DFT results

HSE06+D3 predicts that KLiZnO2 (space group C2/m, No. 12) has an atomic volume of 13 Å3/atom.
r2SCAN+rVV10 predicts that CsV3SnSb4 (space group P6/mmm, No. 191) has a total magnetic moment per atom of 0.0 Bohr magnetons per atom.
r²SCAN predicts that DyIrSn (space group P-62m, No. 189) has a formation energy per atom of -0.9 eV/atom.
r2SCAN (on a learned potential's structures, which DFT didn't relax again where its forces were small, with any size correction from that potential's own relaxations) gives HoOF (space group P-43m) (ion: Cu, by: interstitial, directions: 1) a Cu interstitial migration energy Em of 1.84 eV.
r²SCAN gives an alpha-MoGe2(0 0 1) slab a surface energy σ of 1.7 J/m².
r²SCAN gives OII-HfO2 a total magnetic moment per atom of 0.0 Bohr magnetons per atom.
GGA-PBE predicts that a CaNb4(0 0 1) slab (space group P4/nmm, No. 129) has a surface energy σ of 0.5 J/m².
r²SCAN predicts that a CaRh2B2(1 0 1) slab (space group Fddd, No. 70) has a work function of 4.1 eV.
r2SCAN+rVV10 predicts that antiperovskite Sr3BiN has a crystal density of 5.74 g/cm3, an E_hull (compound itself excluded from the hull) of -173 meV per atom and a crystal binding energy relative to isolated atoms of 3.75 eV/atom.
r²SCAN predicts that the (0001) surface of Ta6C2N (space group P-31m) has a surface energy σ of 3.3 J/m².
r2SCAN+rVV10 predicts that Ba3Nb8O13 (space group Cmmm, No. 65) has a total magnetic moment per atom of 0.0 Bohr magnetons per atom.
VASP (PBEsol) gives ZnTe with 10% CdTe, doped with 10^20 cm⁻³ P, grown at 950 °C with anion share 0.4 and 10^−1 bar of hydrogen, annealed at 400 °C (remark: in holes, at the solubility limit) a log10 of the maximum achievable doping in cm⁻³ of 20.10.
GGA-PBE predicts that a fluorite-type NiSi2(1 1 1) slab (spin-paired calculation) has a surface energy σ of 1.0 J/m².
r2SCAN+rVV10 gives the (201) surface of RaSeS (space group C2/m) (remark: perhaps lowered by a distortion) a surface energy σ of 0.4 J/m².
r2SCAN+rVV10 gives a Ce2ReN3(1 0 1) slab (space group Immm, No. 71) a work function of 2.5 eV.
r²SCAN predicts that ThHf2Bi (space group Cmcm) has an atomic volume of 27 Å3/atom.
r²SCAN predicts that rhombohedral NdOF (space group R-3m) (remark: 4f moments left out) has a total magnetic moment per atom of 0.0 Bohr magnetons per atom.
HSE06 defect energies with mass action predicts that MoSe2, doped with 10^19.78 cm⁻³ Nb, grown at 1100 °C with anion share 0.7 has a log10 p (cm^-3) of 18.77, a log10 dopant solubility [cm^-3] of 20.94 and a dopant supersaturation of -0.805 eV.
GGA-PBE gives BaIr2Ga2 (space group I4/mmm, No. 139) a formation energy per atom of -0.5 eV/atom.
Our DFT code (r2SCAN) gives 4H-SiC:Ga ([Ga] = 10^17 cm⁻³, growth temperature 1425 °C, anion share 0.8) a log10 p (cm^-3) of 16.60 and a log10 dopant solubility [cm^-3] of 18.71.
GW (G0W0 from r2SCAN) gives PtSi39 (space group I-4, No. 82) (start: r²SCAN) a calculated band gap of 0.5 eV.
an optimally tuned hybrid with spin-orbit coupling gives KBaScGe2O7 (space group Cc) a calculated band gap of 6.8 eV.
r2SCAN+rVV10 predicts that LuSbTe (space group P4/nmm, No. 129) has a crystal density of 8.79 g/cm3, an E_hull (compound itself excluded from the hull) of 6 meV per atom, a crystal binding energy relative to isolated atoms of 4.43 eV/atom and a total density of states (TDOS) at EF of 0.16 per eV per atom.
r2SCAN+rVV10 predicts that ThPtInGe2 (space group I4mm, No. 107) has a formation energy per atom of -0.6 eV/atom.